First-principles data

reaction Hf(N(CH3)2)2* → Hf(N(CH3)2)* + N(CH3)2* on Si-terminated HfSi(210) (axes b < c < a) by r2SCAN+rVV10//rev-vdW-DF2 (remark: this method puts whole depositions too far uphill) → reaction energy relative to isolated adsorbed species, without coadsorbate interactions 1.24 eV
Sb_3 cluster on graphene, lowest-energy isomer identified, without surface reaction by rev-vdW-DF2 (remark: the same calculation in r2SCAN+rVV10 missed its lab check) → average adatom–adatom binding energy per atom of the cluster, isolated-adatom reference (positive = attractive) 1.87 eV, energy to remove one atom from the cluster as an isolated adatom 2.32 eV, cohesive energy per atom of the adsorbed cluster, including its bonding to the surface, vs. free atoms (positive = bound) 2.05 eV
O-site Cl dopant in amorphous InGaZnO (In/Ga/Zn = 1/4/1), O position with an original first shell of Ga at 1.91 Å, Zn at 1.92 Å and In at 2.44 Å, E_C − E_F = 0, w.r.t. ½Cl2 and ½O2 by DD-PBE0 (remark: a learned potential made the glass; not checked against measurements; one site in one model) → energy of formation for charge state +1 1.80 eV
InGaZnO4 in a low-density amorphous state at 5.24 g/cm³, O atom (bonded to 1 In, 2 Ga and 1 Zn; 3.98 Å from the defect) at an O vacancy (charge 0; the missing O was bonded to 2 In and 2 Zn; nearest metals In at 1.8 Å, In at 2.2 Å, Zn at 2.5 Å and Zn at 2.6 Å) by r²SCAN (remark: not checked against measurements; a learned potential made the glass; with the core hole its sign may differ) → initial-state O 1s core-level binding energy shift relative to the O average in the defect-free film 0.44 eV, initial-state O 1s core-level shift (CLS) from the same atom's binding energy in the pristine structure -0.32 eV